{"compound": "orthorhombic Ru3Co3Ni2", "space_group": "No. 71", "method": "TASK", "total magnetic moment per atom [Bohr magnetons per atom]": 1.1}
{"compound": "trigonal Co3SiGe2", "space_group": "No. 164", "method": "LDA", "total magnetic moment per atom [Bohr magnetons per atom]": 0.2}
{"compound": "tetragonal Fe2CoB2", "space_group": "No. 127", "method": "GGA-PBEsol", "total magnetic moment per atom [Bohr magnetons per atom]": 0.8}
{"compound": "hexagonal Ni8CuAu3", "space_group": "No. 187", "method": "r²SCAN", "remark": "doubtful", "total magnetic moment per atom [Bohr magnetons per atom]": 0.4}